Calculated properties

When ZnRb2O2 (I4/mmm, No. 139) is calculated with LDA, the elastic modulus C13 is 33.08 GPa, the elastic modulus C33 is 95.47 GPa, the elastic modulus C44 is 1.34 GPa, the Poisson's ratio ν_H in the Hill approximation is 0.408, the longitudinal wave velocity of the polycrystalline aggregate is 3.423 km/s and the polycrystalline shear wave velocity is 1.347 km/s. When AlZr2Sc (I-4m2, No. 119) is calculated with PBEsol, the elastic modulus C13 is 58.58 GPa, the elastic modulus C33 is 146.7 GPa, the elastic modulus C44 is 57.66 GPa, the directionally averaged bare plasma frequency is 2.649 eV, the unscreened plasma energy in the basal plane is 2.635 eV and the c-axis unscreened plasma energy is 2.677 eV. When GaZr2N (R-3m, No. 166) is calculated with HSE06, the elastic modulus C13 is 101.9 GPa, the elastic modulus C33 is 236.0 GPa, the elastic modulus C44 is 95.40 GPa, the Poisson's ratio ν_H in the Hill approximation is 0.255, the longitudinal wave velocity of the polycrystalline aggregate is 6.274 km/s and the polycrystalline shear wave velocity is 3.599 km/s. We ran PBEsol on GaTa2C (R3m, No. 160) and found that its elastic modulus C13 is 148.6 GPa, its elastic modulus C33 is 341.3 GPa, its elastic modulus C44 is 150.2 GPa, its directionally averaged bare plasma frequency is 5.010 eV, its unscreened plasma energy in the basal plane is 5.865 eV and its c-axis unscreened plasma energy is 2.549 eV. We ran PBEsol on Zn3YN3 (P6_3/mmc, No. 194) and found that its elastic modulus C13 is 76.52 GPa, its elastic modulus C33 is 286.4 GPa, its elastic modulus C44 is 73.37 GPa, its Poisson's ratio ν_H in the Hill approximation is 0.264, its longitudinal wave velocity of the polycrystalline aggregate is 6.534 km/s and its polycrystalline shear wave velocity is 3.698 km/s. We ran PBEsol on CdInIr2 (P4/mmm, No. 123) and found that its elastic modulus C13 is 169.3 GPa, its elastic modulus C33 is 241.0 GPa, its elastic modulus C44 is 111.8 GPa, its Poisson's ratio ν_H in the Hill approximation is 0.335, its longitudinal wave velocity of the polycrystalline aggregate is 4.336 km/s and its polycrystalline shear wave velocity is 2.163 km/s. We ran PBEsol on SnZnAg2 (I-4m2, No. 119) and found that its elastic modulus C13 is 71.96 GPa, its elastic modulus C33 is 122.8 GPa, its elastic modulus C44 is 5.72 GPa, its directionally averaged bare plasma frequency is 7.858 eV, its unscreened plasma energy in the basal plane is 7.942 eV and its c-axis unscreened plasma energy is 7.687 eV. We ran PBEsol on AgSrSb (P-6m2, No. 187) and found that its elastic modulus C13 is 15.94 GPa, its elastic modulus C33 is 68.47 GPa, its elastic modulus C44 is 18.05 GPa, its directionally averaged bare plasma frequency is 1.986 eV, its unscreened plasma energy in the basal plane is 2.180 eV and its c-axis unscreened plasma energy is 1.523 eV. When Be2SnSiAs4 (I-4) is calculated with HISS, the elastic modulus C13 is 51.12 GPa, the elastic modulus C33 is 139.8 GPa, the elastic modulus C44 is 70.90 GPa, the Poisson's ratio ν_H in the Hill approximation is 0.207, the longitudinal wave velocity of the polycrystalline aggregate is 5.778 km/s and the polycrystalline shear wave velocity is 3.511 km/s. When HfCdN2 (P3m1, No. 156) is calculated with PBEsol, the elastic modulus C13 is 101.9 GPa, the elastic modulus C33 is 343.5 GPa, the elastic modulus C44 is 25.94 GPa, the Poisson's ratio ν_H in the Hill approximation is 0.346, the longitudinal wave velocity of the polycrystalline aggregate is 5.164 km/s and the polycrystalline shear wave velocity is 2.506 km/s. We ran PBEsol on vanadium monoselenide (P-6m2, No. 187) and found that its elastic modulus C13 is 96.85 GPa, its elastic modulus C33 is 346.8 GPa, its elastic modulus C44 is 119.8 GPa, its Poisson's ratio ν_H in the Hill approximation is 0.229, its longitudinal wave velocity of the polycrystalline aggregate is 6.299 km/s and its polycrystalline shear wave velocity is 3.733 km/s. We ran PBEsol on NiTaGe (P-6m2, No. 187) and found that its elastic modulus C13 is 166.8 GPa, its elastic modulus C33 is 259.2 GPa, its elastic modulus C44 is 105.7 GPa, its Poisson's ratio ν_H in the Hill approximation is 0.324, its longitudinal wave velocity of the polycrystalline aggregate is 5.132 km/s and its polycrystalline shear wave velocity is 2.618 km/s. We ran optPBE-vdW on MgZn2Se3 (I-4m2) and found that its elastic modulus C13 is 42.37 GPa, its elastic modulus C33 is 69.59 GPa, its elastic modulus C44 is 29.55 GPa, its Poisson's ratio ν_H in the Hill approximation is 0.314, its longitudinal wave velocity of the polycrystalline aggregate is 4.303 km/s and its polycrystalline shear wave velocity is 2.239 km/s. We ran PBEsol on KGeP (P6_3mc, No. 186) and found that its elastic modulus C13 is 19.31 GPa, its elastic modulus C33 is 64.90 GPa, its elastic modulus C44 is 23.10 GPa, its Poisson's ratio ν_H in the Hill approximation is 0.229, its longitudinal wave velocity of the polycrystalline aggregate is 4.829 km/s and its polycrystalline shear wave velocity is 2.865 km/s. We ran PBEsol on Ni5CoPtMn (P4/mmm, No. 123) and found that its elastic modulus C13 is 169.5 GPa, its elastic modulus C33 is 292.9 GPa, its elastic modulus C44 is 145.4 GPa, its largest local spin magnetic moment μ_spin is 3.110 μB, its Poisson's ratio ν_H in the Hill approximation is 0.290 and its longitudinal wave velocity of the polycrystalline aggregate is 5.640 km/s. We ran rVV10 on bismuth selenoiodide (P6_3mc, No. 186) and found that its elastic modulus C13 is 14.70 GPa, its elastic modulus C33 is 31.14 GPa, its elastic modulus C44 is 9.97 GPa and its Poisson's ratio ν_H in the Hill approximation is 0.292.